When a neutral Rh-on-Nb antisite defect (RhNb) (site 5 of 5) in TaNb14Rh (P4/mmm) (supercell of 32 atoms) is calculated with PBEsol, the density of states within about 0.4 eV of the Fermi energy is 1.007 states/eV per atom. We ran rev-vdW-DF2 on Ti on the Zr site (TiZr) in Mg3ZrCu4 (R-3m) (1 in every 4 substituted) and found that its density of states within about 0.4 eV of the Fermi energy is 0.452 states/eV per atom. We ran BEEF-vdW on FePd3Cu (C2/m) and found that its density of states within about 0.4 eV of the Fermi energy is 0.761 states/eV per atom, its spin polarization near the Fermi level is -33.36 % and its largest atomic spin magnetic moment is 2.984 Bohr magnetons. When Nb6Si5 (C2/c) is calculated with r2SCAN, the density of states within about 0.4 eV of the Fermi energy is 0.497 states/eV per atom. We ran r2SCAN on Li on the Cu site (LiCu) (4-fold site) in paramelaconite (Cu4O3) (1 in every 16 substituted) and found that its density of states within about 0.4 eV of the Fermi energy is 0.307 states/eV per atom, its spin polarization near the Fermi level is 31.23 %, its total spin magnetic moment of the cell is 6.012 Bohr magnetons and its largest atomic spin magnetic moment is 0.595 Bohr magnetons. We ran SOGGA on a neutral W-on-Mo antisite defect (WMo) in Zr2WMoC4 (P2/m) (supercell of 32 atoms) and found that its density of states within about 0.4 eV of the Fermi energy is 0.308 states/eV per atom. When Al on the Ge site (AlGe) in SrAuCuGe2 (I-4m2) (1 in every 10 substituted) is calculated with HSE06, the density of states within about 0.4 eV of the Fermi energy is 0.277 states/eV per atom. When a neutral vacant Rh site (VRh) in La3Rh2Pt7 (C2/m) (supercell of 36 atoms) is calculated with HSE12, the density of states within about 0.4 eV of the Fermi energy is 0.489 states/eV per atom. When Co2Cu5Al5 (P3m1) is calculated with r2SCAN, the density of states within about 0.4 eV of the Fermi energy is 0.396 states/eV per atom, the spin polarization near the Fermi level is -16.43 % and the largest atomic spin magnetic moment is 1.448 Bohr magnetons. We ran r2SCAN+SOC on a neutral vacant Al site (VAl) (site 2 of 3) in Ba2Ag3ZnAl4 (P-4m2) (supercell of 40 atoms) (remark: doubtful: the average over energy may be far from the value at the Fermi level itself, and can even change the other way) and found that its density of states within about 0.4 eV of the Fermi energy is 0.565 states/eV per atom. When a substitutional Na atom (NaAu) in Au (1 in every 27 substituted) is calculated with HSE06 (remark: doubtful), the density of states within about 0.4 eV of the Fermi energy is 0.245 states/eV per atom. We ran r2SCAN+rVV10 on Y substituting for Pd in L12 FePd3 (Pm-3m) (1 in 24) and found that its density of states within about 0.4 eV of the Fermi energy is 0.695 states/eV per atom, its spin polarization near the Fermi level is -47.47 % and its largest atomic spin magnetic moment is 3.605 Bohr magnetons. When Pt9AuCu2 (P4/mmm) is calculated with HSE06, the density of states within about 0.4 eV of the Fermi energy is 0.602 states/eV per atom. When the neutral Pt self-interstitial (Pt_i) in Ba2Pt3 (C2/c) (supercell of 30 atoms) is calculated with HISS, the density of states within about 0.4 eV of the Fermi energy is 0.227 states/eV per atom. When WMoRhAl5 (P4/mmm) is calculated with r2SCAN-L, the density of states within about 0.4 eV of the Fermi energy is 0.638 states/eV per atom. When Cd on the Mg site (CdMg) (next to 1 Mg, 9 Ni, 3 Rh and 3 Y) in Mg3YRhNi7 (Cm) (1 in every 9 substituted) is calculated with r2SCAN+SOC, the density of states within about 0.4 eV of the Fermi energy is 0.909 states/eV per atom.